Computed values

Crystal; Symmetry; System; Method; Result; expt.
Hf4CoNi3Ge4; I-42m; -; r2SCAN; "volumetric mass density 11.25 g/cm³; mean nearest-neighbor separation 2.530 Å; a 5.360 Å; lattice parameter c 12.73 Å; average distance from the Hf site to its 9 nearest neighbors 2.768 Å"; -
Mo2Se3Te; Cm; -; r2SCAN+D3(BJ); "volumetric mass density 6.786 g/cm³; mean nearest-neighbor separation 2.562 Å; a 12.06 Å; lattice parameter b 6.638 Å; lattice parameter c 8.947 Å; conventional unit cell angle β 130.5 °"; -
CaTeO4 (calcium tellurate); I4_1/a; -; PBEsol; "volumetric mass density 4.935 g/cm³; mean nearest-neighbor separation 1.940 Å; a 5.254 Å; lattice parameter c 11.29 Å; average distance from the Te site to its 4 nearest neighbors 1.849 Å"; -
RbSiTe2; I4/mcm; -; r2SCAN; "volumetric mass density 4.482 g/cm³; mean nearest-neighbor separation 2.881 Å; a 8.863 Å; lattice parameter c 6.957 Å; average distance from the Si site to its 4 nearest neighbors 2.682 Å"; -
ZnAl2S4; P-3m1; -; HSE06+D3; "volumetric mass density 2.897 g/cm³; mean nearest-neighbor separation 2.259 Å; a 3.656 Å; lattice parameter c 24.52 Å; avg. 1NN shell distance (Al site) 2.394 Å"; ZnAl2S4 (β', P63mc): density 2.63 g/cm³ (298 K)
ZrCu3S4; P-43m; -0.5% biaxial strain in the (001) plane; r2SCAN; "volumetric mass density 4.026 g/cm³; mean nearest-neighbor separation 2.395 Å; shortest Cu–neighbor distance in the first coordination shell 2.395 Å; distance from Cu to its farthest first-shell neighbor 2.396 Å; εzz (z normal to the (001) plane) 0.150 %"; -
NaLiGe2Cl6; R3; -; PBEsol; "volumetric mass density 2.549 g/cm³; mean nearest-neighbor separation 2.456 Å; a 6.825 Å; avg. 1NN shell distance (Ge site) 2.622 Å"; -
Ba2Fe2O7; Fd-3m; -; r2SCAN; "volumetric mass density 5.699 g/cm³; mean nearest-neighbor separation 2.042 Å; a 10.51 Å; average distance from the Fe site to its 6 nearest neighbors 1.954 Å"; -
BaOsGeO6; P312; -; r2SCAN; "volumetric mass density 6.320 g/cm³; mean nearest-neighbor separation 1.998 Å; a 5.178 Å; lattice parameter c 5.615 Å"; -
InSc3O6; Cm; -; r2SCAN; "volumetric mass density 4.617 g/cm³; mean nearest-neighbor separation 2.050 Å; a 11.94 Å; lattice parameter b 3.192 Å; lattice parameter c 6.813 Å; conventional unit cell angle β 106.8 °"; -
Y5AsSe4; Immm; -; r2SCAN; "volumetric mass density 5.768 g/cm³; mean nearest-neighbor separation 2.869 Å; a 4.088 Å; lattice parameter b 5.762 Å; lattice parameter c 20.42 Å; average distance from the Y site to its 6 nearest neighbors 2.887 Å"; -
C7H8N4Se; P21; -; r2SCAN+D3(BJ); "volumetric mass density 1.828 g/cm³; mean nearest-neighbor separation 1.197 Å; lattice parameter b 5.500 Å; lattice parameter c 17.34 Å; conventional unit cell angle β 91.38 °; avg. 1NN shell distance (Se site) 1.829 Å"; -
Ag2SnGeSi2P6; P1; P1 order with 57% unlike pairs; r2SCAN; "volumetric mass density 4.281 g/cm³; mean nearest-neighbor separation 2.313 Å; a 6.849 Å; lattice parameter b 8.627 Å; lattice parameter c 8.635 Å"; -
Au2Ag6Bi; Immm; -; r2SCAN; "volumetric mass density 12.26 g/cm³; mean nearest-neighbor separation 2.854 Å; a 3.093 Å; lattice parameter b 8.894 Å; lattice parameter c 12.31 Å; average distance from the Bi site to its 12 nearest neighbors 3.057 Å"; -
Zr6W; R-3; -; r2SCAN; "volumetric mass density 7.884 g/cm³; mean nearest-neighbor separation 2.833 Å; a 13.10 Å; lattice parameter c 3.107 Å; average distance from the Zr site to its 14 nearest neighbors 3.287 Å"; -
In5SnAsP2Te; P1; -; r2SCAN; "volumetric mass density 5.270 g/cm³; mean nearest-neighbor separation 2.634 Å; a 6.235 Å; lattice parameter b 7.587 Å; lattice parameter c 7.649 Å; average distance from the P site to its 4 nearest neighbors 2.581 Å"; -